Q: What does r²SCAN-D4/SMD//B3LYP-D4 give for Si–Sb bond breaking in the Sb-doped Si model cluster Si(OH)$_{3}$–SbH$_{2}$ by HF$_{2}$⁻ in water (1 M etchant, 3 more waters treated explicitly, associative channel) (remark: this method missed its lab check; the change with temperature is unreliable)?
A: The per-bond log10 TST rate (rate in s⁻¹) for 1 M etchant at T = 80 °C is 3.9.

Task: estimate the LC-ωPBE-D3(BJ)/SMD//B3LYP-D4 result for the aqueous oxidation of the Si-Si bond of Si(SiH3)(OH)2-SiH3 (a cluster model of silicon) by HO2⁻ (6 further explicit waters, etchant at 1 mol/L, multistep oxidation) (remark: this method missed its lab check; the change with temperature is unreliable).
Answer: per-bond log10 TST rate (rate in s⁻¹) for 1 M etchant at T = 80 °C 3.7

Task: estimate the PBE0-D3(BJ)/SMD//B3LYP-D4 result for Zr–O bond cleavage in Zr(OH)$_{2}$F-OZr(OH)$_{3}$ (a cluster model of ZrO$_{2}$) by HF in aqueous solution (3 additional explicit water molecules, 1 M etchant, pathway in which the metal first binds the incoming group) (remark: this method missed its lab check; the change with temperature is unreliable; the metal has fewer neighbors than in many solids, so may react far more easily than its film; the metal may hold too few waters; ωB97M-V's barriers on metals are below measured ones; forms with a further bridge, which can be much lower, were left out).
Answer: per-bond log10 TST rate (rate in s⁻¹) for 1 M etchant at T = 80 °C 6.2

Task: estimate the LC-ωPBE-D3(BJ)/SMD//B3LYP-D4 result for F⁻-induced rupture of the Si-O linkage in the Si(CH$_{2}$OH)(OH)$_{2}$-OSiH$_{3}$ cluster (a model of a low-k film or a silane monolayer) in aqueous solution (1 M etchant, 3 more waters treated explicitly, associative channel) (remark: this method missed its lab check; the change with temperature is unreliable).
Answer: per-bond log10 TST rate (rate in s⁻¹) for 1 M etchant at T = 80 °C 1.3

Q: What does LC-ωPBE-D3(BJ)/SMD//B3LYP-D4 give for Ge-Si bond breaking by H2O, with assistance from NH$_{3}$, in the water-solvated GeH$_{3}$-SiH$_{3}$ cluster model of SiGe (3 additional explicit water molecules, 1 M etchant, direct pathway without adduct formation) (remark: this method missed its lab check; the change with temperature is unreliable; rough, as its top isn't a saddle; ωB97M-V's barriers for Ge and SiGe are far above those from measured etch rates)?
A: The per-bond log10 TST rate (rate in s⁻¹) for 1 M etchant at T = 80 °C is -12.4.

Task: estimate the ωB97M-V/C-PCM//B3LYP-D4 result for the aqueous cleavage of the Si-N bond of Si(OH)3-NHSi(OH)3 (a cluster model of silicon nitride) by H2PO4⁻ (3 further explicit waters, etchant at 1 mol/L, associative path) (remark: this method missed its lab check; the change with temperature is unreliable; ωB97M-V's Si-N barriers are far below those from measured etch rates).
Answer: per-bond log10 TST rate (rate in s⁻¹) for 1 M etchant at T = 80 °C 2.9 and per-bond log10 TST rate (rate in s⁻¹) for 1 M etchant at T = 160 °C 3.7

Task: estimate the PBE0-D3(BJ)/SMD//B3LYP-D4 result for the reaction in which HF$_{2}$⁻, accompanied by NH$_{4}$⁺, splits the Si–N bond of the silicon nitride model fragment Si(NHSiH$_{3}$)F$_{2}$-NHSiH$_{3}$ in an aqueous medium (3 extra explicit H2O, [preassociated etchant] = 1 M, associative mechanism) (remark: this method missed its lab check; the change with temperature is unreliable; ωB97M-V's Si-N barriers are far below those from measured etch rates).
Answer: log10 of the Eyring rate constant per bond (s⁻¹) at 80 °C and 1 M preassociated etchant 6.0

Q: What does ωB97M-V/C-PCM//B3LYP-D4 give for hydrolysis of the Sc–O bond in the Sc$_{2}$O$_{3}$ cluster model ScF$_{2}$(H$_{2}$O)-OSc(OH)$_{2}$(H$_{2}$O) by H2O in aqueous solution (model with 3 extra explicit waters, bond hydrolysis in pure water) (remark: this method missed its lab check; the change with temperature is unreliable; the metal has fewer neighbors than in many solids, so may react far more easily than its film; the metal may hold too few waters; ωB97M-V's barriers on metals are below measured ones; forms with a further bridge, which can be much lower, were left out)?
A: The log10 of the pseudo-first-order Eyring rate constant per bond in s⁻¹ at 80 °C in pure water is 5.1 and the log10 of the pseudo-first-order Eyring rate constant per bond in s⁻¹ at 160 °C in pure water is 6.3.

Q: What does r²SCAN-D4/SMD//B3LYP-D4 give for Zr-N bond breaking at the oxidized surface of zirconium nitride (modeled by the cluster ZrF$_{3}$-NH$_{2}$) by an aqueous F⁻ etchant (3 additional explicit water molecules, 1 M etchant, pathway in which the metal first binds the incoming group) (remark: this method missed its lab check; the change with temperature is unreliable; the metal has fewer neighbors than in many solids, so may react far more easily than its film; the metal may hold too few waters; ωB97M-V's barriers on metals are below measured ones)?
A: The per-bond log10 TST rate (rate in s⁻¹) for 1 M etchant at T = 80 °C is 6.1.

Q: What does r²SCAN-D4/SMD//B3LYP-D4 give for Ge–Si bond cleavage in Ge(SiH$_{3}$)(OH)$_{2}$-SiH$_{3}$ (a cluster model of SiGe) by HF in aqueous solution (2 additional explicit water molecules, 1 M etchant, direct pathway without adduct formation) (remark: this method missed its lab check; the change with temperature is unreliable; ωB97M-V's barriers for Ge and SiGe are far above those from measured etch rates)?
A: The per-bond log10 TST rate (rate in s⁻¹) for 1 M etchant at T = 80 °C is -10.5.

Task: estimate the r²SCAN-D4/SMD//B3LYP-D4 result for the aqueous cleavage of the Si-N bond of SiF2-NH in the ring SiF2NH(SiH2NH)3 (a cluster model of silicon nitride) by water (helped by H3PO4) (3 further explicit waters, etchant at 1 mol/L, associative path) (remark: this method missed its lab check; the change with temperature is unreliable; ωB97M-V's Si-N barriers are far below those from measured etch rates).
Answer: per-bond log10 TST rate (rate in s⁻¹) for 1 M etchant at T = 80 °C 1.6 and per-bond log10 TST rate (rate in s⁻¹) for 1 M etchant at T = 160 °C 3.7

Task: estimate the r²SCAN-D4/SMD//B3LYP-D4 result for Al–Sb bond cleavage in Al(OH)$_{2}$(H$_{2}$O)-SbH$_{2}$ (a cluster model of AlSb) by HCl in aqueous solution (with 3 extra waters treated explicitly, 1 mol L⁻¹ preassembled etchant, metal first coordinates the incoming group) (remark: this method missed its lab check; the change with temperature is unreliable; the metal has fewer neighbors than in many solids, so may react far more easily than its film; the metal may hold too few waters; ωB97M-V's barriers on metals are below measured ones).
Answer: log10 of the Eyring rate constant per bond (s⁻¹) at 80 °C and 1 M preassociated etchant 7.3